Calculated properties

Formula  Symmetry  Functional  Remark  Result
AuSbO4  C2/c, no. 15  DFT-LDA  doubtful  hole mass (harmonic mean over directions) 4.125 m_e
In2Ag3La  Cmmm, no. 65  HISS+SOC  -  volume 22.8 Å³/atom
NbTa2CN2  Pm, no. 6  MS-PBEl  -  formation energy -0.78 eV/atom
Ge4RuP4  P1, no. 1  vdW-DF3-opt2  doubtful  mean electron effective mass 0.25 m_e